Computed values

A loss peak (mostly the C-H stretch of CH bonded to two C and Hf) in the infrared difference spectrum (after less before, reacting groups only, field normal to the surface, 20 cm-1 line width) of the step O-Hf(C5H5)(NMe2)2* → O-HfH(C5H5)(NMe2)* + MeN=CH2 (earlier: HfCp(NMe2)3 binds at O-H and loses NMe2 as HNMe2) on α-cristobalite SiO2(101) with 4.9 single silanols per nm² (1.6 nm² cell) was studied in r²SCAN+rVV10 (remark: not checked against measurements; the product may have lower forms), where its infrared intensity lost (per cell, as that of one line of the same height) equals 3.4 km/mol.